SrAu5Ga (space group I-4m2, no. 119)
functional: r²SCAN
Au 5d orbital occupancy per atom: 9.7
DOS-weighted average of E − EF over occupied Au 5d states: -4.57 eV
Ga 4s orbital occupancy per atom: 1.5
DOS-weighted average of E − EF over occupied Ga 4s states: -6.52 eV
Ga 4p orbital occupancy per atom: 2.5
DOS-weighted average of E − EF over occupied Ga 4p states: -3.94 eV

MnFeRu2 (space group P4/mmm, no. 123)
functional: r²SCAN
slope of ln(magnetic moment) vs. ln(volume): 0.79
bulk modulus −V(∂P/∂V): 217 GPa